DFT results

SnV3C (space group Cmcm)
functional: PET-OMAD-S (machine-learned potential)
lowest optical phonon at the zone centre (negative if imaginary): 99.79 cm⁻¹

CBr3F (space group Pnma), external pressure of 6 GPa
functional: rVV10
lowest optical phonon at the zone centre (negative if imaginary): 41.50 cm⁻¹

KNCO (space group R3m)
functional: optB88-vdW
lowest optical phonon at the zone centre (negative if imaginary): 144.5 cm⁻¹

SnAu4Sr (space group F-43m)
functional: PET-OMat-S (machine-learned potential)
lowest optical phonon at the zone centre (negative if imaginary): 10.98 cm⁻¹

ZnBa2O3 (space group P-3m1)
functional: LDA
lowest optical phonon at the zone centre (negative if imaginary): -56.15 cm⁻¹

MnRb3Cl5 (space group I4/mcm)
functional: PET-OMat-S (machine-learned potential)
lowest optical phonon at the zone centre (negative if imaginary): 21.59 cm⁻¹

PdTa2 (space group I4/mcm)
functional: PET-OMat-S (machine-learned potential)
lowest optical phonon at the zone centre (negative if imaginary): 70.38 cm⁻¹

MoPbF6 (space group P312)
functional: PET-OMat-S (machine-learned potential)
lowest optical phonon at the zone centre (negative if imaginary): 46.07 cm⁻¹

ordered Rb0.5Na0.5TaO3 (space group Amm2)
functional: SevenNet-0 (machine-learned potential)
lowest optical phonon at the zone centre (negative if imaginary): 54.38 cm⁻¹

Sr3Sc2TiO9 (space group P-3m1)
functional: SevenNet-0 (machine-learned potential)
lowest optical phonon at the zone centre (negative if imaginary): -83.63 cm⁻¹

Ni6CoFe (space group P4/mmm)
functional: PBEsol
lowest optical phonon at the zone centre (negative if imaginary): 151.1 cm⁻¹

GaIn2N3 (space group Immm)
functional: PBEsol
lowest optical phonon at the zone centre (negative if imaginary): -148.2 cm⁻¹

C2H2N2S2 (space group Pbca), external pressure of 1.5 GPa
functional: CHGNet 0.3.0+D3(BJ) (machine-learned potential)
remark: doubtful: it relaxed to a cell whose proportions differ from the given one's by over 8%
lowest optical phonon at the zone centre (negative if imaginary): 19.07 cm⁻¹

ordered HfSn0.5Ge0.5O4 (space group Cmmm)
functional: PBEsol
lowest optical phonon at the zone centre (negative if imaginary): 81.89 cm⁻¹

ZrScMg (space group I4mm)
functional: PBEsol
lowest optical phonon at the zone centre (negative if imaginary): 181.2 cm⁻¹

C3H5N3O4 (space group Cc)
functional: PET-MAD-S 1.6+D3(BJ) (machine-learned potential)
lowest optical phonon at the zone centre (negative if imaginary): 58.79 cm⁻¹